With harmonic transition-state theory on rev-vdW-DF2, we obtain for CH$_2$CHCHC* → CHCHCHC* + H* on Al/Rh-terminated RhAl(110) (remark: this method missed its lab check on barriers) a log10 of the forward rate coefficient in s⁻¹ at 200 °C of 7.0, a log10 of the forward rate coefficient in s⁻¹ at 300 °C of 8.1, a log10 of the forward rate coefficient in s⁻¹ at 400 °C of 8.9 and a log10 of the reverse rate constant in s⁻¹ at 300 °C, per site at unit coverages of 6.8.